DFT results

a-SiO₂ with 4.1 surface OH sites per nm², etch step (*O)3SiF + HCOOH(g) → (*O)2SiF(OCHO) + *OH (HCOOH breaking the Si-O back bond), cleavage of the 1.63 Å bond of the Si initially coordinated by F at 1.59 Å and O at 1.60, 1.61 and 1.63 Å, cell area 1.45 nm² by transition-state theory on HSE06-D3(BJ)//r2SCAN+rVV10 (remark: r2SCAN+rVV10 missed its lab check on barriers; one patch of a glass that a learned potential made; one site of one small amorphous model; the reference surface relaxed to a lower form; the surface is metastable, as it has a lower form) => log10 of the rate of crossing the barrier in s⁻¹ (from the gas at 1 Torr, per free site, 250 °C) -4.3, log10 of the rate of crossing the barrier in s⁻¹ (from the gas at 1 Torr, per free site, 600 °C) -2.3, log10 of the rate constant of crossing the barrier in s⁻¹ (from the adsorbed state, 25 °C) -9.0, log10 of the rate constant of crossing the barrier in s⁻¹ (from the adsorbed state, 250 °C) -0.1, log10 of the rate constant of crossing the barrier in s⁻¹ (from the adsorbed state, 600 °C) 4.5